formula, space group, case, functional, remark, result
TiMo₂ReTe₈, P6̄m2, -, rev-vdW-DF2, -, atomic volume 25.9 Å³ per atom
PrZn₅, P6/mmm, -, PBE, -, ΔHf -0.30 eV atom⁻¹
ordered InSe₀.₅S₀.₅, -, 2D sheet, HSEsol, -, calculated band gap 2.60 eV
LiMnAsO₄, I4̄, -1.6% [001] uniaxial strain, PBE, -, magnetic moment per atom 0.71 μB per atom
ordered Mg₀.₇₅Zn₀.₂₅Te, Pm3̄m, -, PBE, -, atomic volume 26.1 Å³ per atom
BaSrHf₂O₆, P4/mmm, (001)-plane biaxial strain: +1%, revTPSS, doubtful, directionally averaged hole effective mass (harmonic mean) 1.218 mₑ
Fe2CoPd, P-6m2, -, PW91, -, magnetic moment per atom 1.83 μB per atom
HfWC2, R-3m, -, PW91, -, density of states N(E) averaged over approximately EF ± 0.2 eV 0.284 states/eV per atom; average band velocity magnitude at EF 6.008 10⁵ m/s
Cd2TeSe, Cm, -1.5% uniaxial strain along [010], r2SCAN, -, cell length a 16.66 Å; unit-cell edge length b 4.433 Å; lattice parameter c 7.805 Å; density ρ 5.622 g/cm^3; mean nearest-neighbour distance 2.708 Å; distance from cadmium to the closest atom in its first coordination shell 2.662 Å
PdBr₂, -, 2D sheet, LDA, -, work function Φ 5.44 eV
YInN₂, P2₁/m, (010)-plane biaxial strain: +1.5%, SevenNet-0+D3(BJ) (machine-learned potential), -, atomic volume 13.9 Å³ per atom
Fe₃Sn, Fm3̄m, -, PBE, -, B0 142 GPa